First-principles data

Sc at the Σ5 (210)[001] symmetric tilt grain boundary in fcc Cu (substituting for Cu 1.1 Å from the boundary plane, one solute atom per 0.86 nm²) was studied in r²SCAN (remark: this method missed its lab check), where its energy change on moving the solute from a substitutional site in bulk Cu to the segregation site equals -0.18 eV.